Simulation summary

SrMnRhP2 [I-4m2, no. 119] / DFT (PBEsol) / V/N: 17.1 Å3/atom
BeCdZn2Se4 [Cm, no. 8] / PET-MAD-S 1.6 (machine-learned potential) / V/N: 22.6 Å3/atom
Zr2Al3 [Fdd2] / DFT (PBEsol) / V/N: 18.3 Å3/atom
Ba4Zr3O10 [I4/mmm, no. 139] / WC / V/N: 15.5 Å3/atom